First-principles data

Task: estimate the r2SCAN + T-matrix and Boltzmann transport result for F_C in 4H-carborundum (4H polytype, hexagonal (h) C site, neutral, 1 unpaired electron, F relaxed off the site, averaged over directions) (remark: this method missed its lab check; leaves out scattering by the defect's spin or reorientation; may not be converged in the phonon mesh; rough, as it's largely extrapolated to long waves; rough, as a distortion around the defect is nearly unstable).
Answer: phonon heat conductivity for 1 × 10²¹ defects per cubic centimeter at 300 K 58.1 W m-1 K-1

Q: What does PBEsol (partly with r2SCAN force constants) + T-matrix and Boltzmann transport give for Li_Ga in IGZO (space group R3m) (ordered model, charge -2, no free-carrier scattering, 1e20 defects/cm³) (remark: the same calculation in r2SCAN missed its lab check on dopants that give free carriers; the defect's scattering is probably a little low; the real, disordered material conducts heat much less well)?
A: The phonon thermal conductivity normal to the c-axis at 300 K is 21.9 W m-1 K-1 and the κ_L ∥ c at 300 K is 16.0 W m-1 K-1.